Calculated properties

CaFe$_2$I$_6$ (space group C2/m) by r²SCAN+rVV10 (remark: without LO-TO splitting) => highest zone-center phonon frequency 219 cm-1
AuCu4In2Sn (space group Pmm2) by r²SCAN (remark: doubtful: the cell and its end members may not have kept one structure) => energy of mixing from AuCu4Sn3 and AuCu4In3 in the Pmm2 structure -9.719 meV/atom
CaMgSi (space group P6$_3$mc) by PET-OMAD-S (machine-learned potential) (remark: without LO-TO splitting) => highest zone-center phonon frequency 319 cm-1
Mg$_3$MoP$_4$ (space group Pmn2$_1$) by r²SCAN => volume 23.7 Å³/atom
SrBi2O4 (space group C2/m) by MACE-MPA-0+D3(BJ) (machine-learned potential) => volume 18.3 Å³/atom
CdPtSn$_2$O$_6$ (space group Cmmm), uniaxial [001] strain of -0.75% by TM => calculated band gap 0.00 eV
Bi2Te2Se (space group Immm) by HSE => calculated smallest direct gap 0.618 eV; vs measured: Bi2Te2Se (R-3m): band gap 0.3 eV
Hf$_2$ZrGa$_3$ (space group Cmmm), +1.5% (001) biaxial strain by r²SCAN => longest distance from Zr to its first shell of neighbours 3.059 Å, strain normal to the (001) plane -1.411 %